DFT results

| Crystal | Space group | System | Theory | Remark | Result |
|---|---|---|---|---|---|
| monoclinic LaAuTe2 | Pc | - | r2SCAN | - | average volume per atom 38.0 Å^3/atom |
| rhombohedral NaFeF6 | R-3 | - | PBEsol | doubtful | electron effective mass 5.28 m_e |
| orthorhombic Rh2Pd3Pt3 | C222 | - | PET-OMat-S (machine-learned potential) | - | average volume per atom 15.0 Å^3/atom |
| tetragonal AuCuBi2O2Se2 | P-4m2 | - | PBEsol | - | average volume per atom 17.7 Å^3/atom |
| trigonal CsRbPtC2 | P3m1 | - | MACE-MPA-0 (machine-learned potential) | - | average volume per atom 27.6 Å^3/atom |
| PbCd4Se5 | Imm2 | -4.5% uniaxial strain along [001], other dimensions held | TM | doubtful | direction-averaged hole mass mh (harmonic mean) 3.951 m_e |
| rhombohedral InGa2BAs4 | R3m | - | PBEsol | - | E_f -0.01 eV/atom |
| HfTaS2Te2 | P3m1 | - | r2SCAN+rVV10 | - | average volume per atom 24.7 Å^3/atom |